Calculated properties

Within r2SCAN molecular dynamics, one impact of a neutral 50 eV Ne atom on HfO$_{2}$(-111) (monoclinic, clean surface) (incident along the normal, on a line that passes 0.80 Å from O 1.2 Å below the top and 1.59 Å from Hf 1.2 Å below the top, slab at 0 K, at the moment of the greatest force on the projectile) (remark: one trajectory, not a mean) is found to have a force on the incident particle of 50.7 eV/Å, an instantaneous distance of the projectile from the nearest oxygen atom of 1.27 Å, a depth z of the projectile (z = 0 at the topmost host atom, z > 0 below) of 0.42 Å and a projectile kinetic energy of 27.40 eV.
Within r2SCAN molecular dynamics, one impact of a neutral 25 eV Cl atom on a-Si$_{3}$N$_{4}$ with F and NH (rearranged structure) (incident along the normal, on a line that passes 1.77 Å from H 0.7 Å above the top and 1.30 Å from N at the top, slab at 0 K, at the moment of the greatest force on the projectile) (remark: one trajectory, not a mean; a learned potential made the glass) is found to have a force on the incident particle of 30.0 eV/Å, an instantaneous distance of the projectile from the nearest silicon atom of 1.61 Å, a depth z of the projectile (z = 0 at the topmost host atom, z > 0 below) of 0.05 Å and a projectile kinetic energy of 6.80 eV.
One impact of a neutral 25 eV Xe atom on (2×1)-reconstructed silicon (100) surface with one bromine atom bonded to each dimer atom (incident along the normal, on a line that passes 0.93 Å from Br 2.1 Å above the top and 0.70 Å from Si at the top, slab at 0 K, at the moment of the greatest force on the projectile) was studied in r2SCAN molecular dynamics (remark: one trajectory, not a mean), where its force on the incident particle equals 23.4 eV/Å, its instantaneous distance of the projectile from the nearest bromine atom equals 2.06 Å, its depth z of the projectile (z = 0 at the topmost host atom, z > 0 below) equals -3.55 Å and its projectile kinetic energy equals 10.79 eV.
Within r2SCAN molecular dynamics, one impact of a neutral 50 eV Ar atom on reconstructed a-Al$_{2}$O$_{3}$ surface with F (incident along the normal, on a line that passes 0.41 Å from Al 1.6 Å below the top and 1.94 Å from O 0.8 Å below the top, slab at 0 K, at the moment of the greatest force on the projectile) (remark: one trajectory, not a mean; a learned potential made the glass) is found to have a force on the incident particle of 80.3 eV/Å, an instantaneous distance of the projectile from the nearest aluminum atom of 1.37 Å, a depth z of the projectile (z = 0 at the topmost host atom, z > 0 below) of 0.47 Å and a projectile kinetic energy of 14.25 eV.
Within r2SCAN molecular dynamics, one impact of a neutral 75 eV Ar atom on pristine tungsten (110) surface (incident along the normal, on a line that passes 0.87 Å from W at the top and 0.84 Å from W 2.1 Å below the top, slab at 0 K, at the moment of the greatest force on the projectile) (remark: one trajectory, not a mean) is found to have a force on the incident particle of 140.7 eV/Å, an instantaneous distance of the projectile from the nearest tungsten atom of 1.36 Å, a depth z of the projectile (z = 0 at the topmost host atom, z > 0 below) of -0.84 Å and a projectile kinetic energy of 29.87 eV.
One impact of a neutral 35 eV Ar atom on clean TiN(100) (incident along the normal, aimed at a point 0.1 Å from the highest Ti atom, on a line that passes 0.10 Å from Ti 0.2 Å below the top and 0.10 Å from N 2.2 Å below the top, slab at 0 K, at the moment of the greatest force on the projectile) was studied in r2SCAN molecular dynamics (remark: one trajectory, not a mean), where its force on the incident particle equals 73.3 eV/Å, its instantaneous distance of the projectile from the nearest titanium atom equals 1.43 Å, its depth z of the projectile (z = 0 at the topmost host atom, z > 0 below) equals -1.13 Å and its projectile kinetic energy equals 7.48 eV.